Computed values

At the r2SCAN+rVV10 level, polar orthorhombic (Pca21) HfO2 with Sr on 3.12% of the cation sites and Mo on 3.12% of the cation sites (stress-free, one quasi-random Hf30SrMoO64 cell, uniform polarization reversal with the polar and spacer layers swapping roles) (remark: this method missed its lab check; another path to the same state is lower; real films switch at far lower fields) shows an Ec,int from the path's maximum slope, forward direction of 11.8 MV/cm and a backward-switching intrinsic Ec, from the steepest gradient of the energy–polarization path of 12.8 MV/cm. At the r2SCAN+rVV10 level, wurtzite BeO with Mg on 41.7% of the cation sites (stress-free, one quasi-random Be28Mg20O48 cell, uniform polarization reversal through the layered hexagonal structure) (remark: this method missed its lab check; real films switch at far lower fields) shows an Ec,int from the path's maximum slope, forward direction of 32.6 MV/cm and a backward-switching intrinsic Ec, from the steepest gradient of the energy–polarization path of 38.3 MV/cm. At the DFT-r2SCAN level, wurtzite Al0.75Sc0.25N with charge-compensating vacancies on 2.08% of cation sites and 2.08% of N sites (stress-free, one quasi-random Al35Sc12N47 cell, uniform polarization reversal through the layered hexagonal structure) (remark: the same calculation in r2SCAN+rVV10 missed its lab check; real films switch at far lower fields) shows an Ec,int from the path's maximum slope, forward direction of 15.2 MV/cm and a backward-switching intrinsic Ec, from the steepest gradient of the energy–polarization path of 16.3 MV/cm. At the r2SCAN+rVV10 level, polar orthorhombic (Pca21) Hf0.5Zr0.5O2 with uncompensated vacancies on 3.12% of the O sites ((111) film at 0% biaxial strain, one quasi-random Hf16Zr16O62 cell, uniform polarization reversal with oxygen crossing the cation planes, through Pbcm) (remark: this method missed its lab check; real films switch at far lower fields) shows an Ec,int from the path's maximum slope, forward direction of 14.7 MV/cm and a backward-switching intrinsic Ec, from the steepest gradient of the energy–polarization path of 14.7 MV/cm. At the DFT (LDA) level, Ti-substituted Pca2₁ ZrO2, 12.5% of cation sites ((001) film at -2% biaxial strain, one quasi-random Zr28Ti4O64 cell, uniform polarization reversal through the tetragonal structure) (remark: the same calculation in r2SCAN+rVV10 missed its lab check; real films switch at far lower fields) shows an Ec,int from the path's maximum slope, forward direction of 9.1 MV/cm and a backward-switching intrinsic Ec, from the steepest gradient of the energy–polarization path of 11.9 MV/cm. According to DFT-PBEsol, Ti-substituted Pca2₁ Hf0.5Zr0.5O2, 12.5% of cation sites ((111) film at -2% biaxial strain, one quasi-random Hf14Zr14Ti4O64 cell, uniform polarization reversal with the polar and spacer layers swapping roles) (remark: the same calculation in r2SCAN+rVV10 missed its lab check; real films switch at far lower fields) has an Ec,int from the path's maximum slope, forward direction of 9.4 MV/cm and a backward-switching intrinsic Ec, from the steepest gradient of the energy–polarization path of 13.1 MV/cm. At the DFT (LDA) level, wurtzite AlN with Zn on 8.33% of the cation sites and Zr on 8.33% of the cation sites ((0001) film at +2% biaxial strain, one quasi-random Al40Zn4Zr4N48 cell, uniform polarization reversal through the layered hexagonal structure) (remark: the same calculation in r2SCAN+rVV10 missed its lab check; real films switch at far lower fields) shows an Ec,int from the path's maximum slope, forward direction of 20.4 MV/cm and a backward-switching intrinsic Ec, from the steepest gradient of the energy–polarization path of 20.8 MV/cm. According to r2SCAN+rVV10, polar orthorhombic (Pca21) Hf0.5Zr0.5O2 ((101) film at -1% biaxial strain, one quasi-random Hf16Zr16O64 cell, uniform polarization reversal with the polar and spacer layers swapping roles) (remark: this method missed its lab check; real films switch at far lower fields) has an Ec,int from the path's maximum slope, forward direction of 13.1 MV/cm and a backward-switching intrinsic Ec, from the steepest gradient of the energy–polarization path of 12.8 MV/cm. At the DFT-PBEsol level, ZrO2 (polar orthorhombic, No. 29) doped with Ca and W on 6.25% and 6.25% of the cation sites respectively (stress-free, one quasi-random Zr28Ca2W2O64 cell, uniform polarization reversal through the tetragonal structure) (remark: the same calculation in r2SCAN+rVV10 missed its lab check; real films switch at far lower fields) shows an Ec,int from the path's maximum slope, forward direction of 6.6 MV/cm and a backward-switching intrinsic Ec, from the steepest gradient of the energy–polarization path of 8.2 MV/cm. At the DFT (LDA) level, wurtzite AlN with Hf on 2.08% of the cation sites and C on 2.08% of the anion sites (stress-free, one quasi-random Al47HfCN47 cell, uniform polarization reversal through the layered hexagonal structure) (remark: the same calculation in r2SCAN+rVV10 missed its lab check; real films switch at far lower fields) shows an Ec,int from the path's maximum slope, forward direction of 26.6 MV/cm and a backward-switching intrinsic Ec, from the steepest gradient of the energy–polarization path of 25.9 MV/cm. At the DFT-PBEsol level, HfO2 (polar orthorhombic, No. 29) doped with Si and Ce on 3.12% and 3.12% of the cation sites respectively (stress-free, one quasi-random Hf30SiCeO64 cell, uniform polarization reversal with the polar and spacer layers swapping roles) (remark: the same calculation in r2SCAN+rVV10 missed its lab check; another path to the same state is lower; real films switch at far lower fields) shows an Ec,int from the path's maximum slope, forward direction of 12.6 MV/cm and a backward-switching intrinsic Ec, from the steepest gradient of the energy–polarization path of 13.0 MV/cm. At the r2SCAN+rVV10 level, polar orthorhombic (Pca21) HfO2 with Y on 6.25% of the cation sites and compensating vacancies on 1.56% of the O sites ((111) film at +1% biaxial strain, one quasi-random Hf30Y2O63 cell, uniform polarization reversal with the polar and spacer layers swapping roles) (remark: this method missed its lab check; another path to the same state is lower; real films switch at far lower fields) shows an Ec,int from the path's maximum slope, forward direction of 16.7 MV/cm and a backward-switching intrinsic Ec, from the steepest gradient of the energy–polarization path of 13.9 MV/cm.